DFT results

According to HSE12, a (11-20) slab of SrZnBiH in P3m1 (11.2 Å film) has an EA of 2.8 eV.
According to r2SCAN meta-GGA, a (11-20) slab of YFeGe2 in R-3m (8.0 Å film) (remark: not the ground state; doubtful) has a surface formation energy of 1.1 J m-2.
According to GAM, CuGaAl in P4/nmm (remark: doubtful: it includes the strain energy of another functional's geometry) has a formation enthalpy of 0.2 eV atom⁻¹.
According to r2SCAN meta-GGA, CaInGaF6 in P312 has a calculated largest eigenvalue gap in the neighborhood of the Fermi level of 4.004 eV and a calculated occupied-unoccupied gap of 4.004 eV.
At the HSE06 hybrid DFT level, a substitutional Ca impurity at the Mg site (CaMg) in MgMo3S4 in P-1 (1 in 4) shows a calculated largest eigenvalue gap in the neighborhood of the Fermi level of 1.873 eV and a calculated occupied-unoccupied gap of 1.873 eV.
At the HSE06 hybrid DFT level, a (100) slab of YCoRuGe2 in I-4m2 (10.1 Å film) shows a DOS within ~0.2 eV of EF of 0.432 states/eV per atom.
At the GGA-PBEsol level, a neutral Zn interstitial (Zn_{i}) in Ca3Au4Zn2In2 in P-3m1 (33-atom cell, from the pure elements) (remark: doubtful) shows a defect formation energy of 0.1 eV.
At the HSE06 hybrid DFT level, Ti4O5 in I4/m shows a DOS within ~0.4 eV of EF of 0.312 states/eV per atom.